Calculated properties

Within RPBE, Zn at the fcc Rh Σ5 (210)[001] symmetric tilt GB (one solute atom per 0.81 nm²) (remark: the same calculation in r2SCAN missed its lab check) is found to have a segregation energy at the most stable site, relative to a substitutional site in bulk Rh (negative = favorable segregation) of -0.24 eV.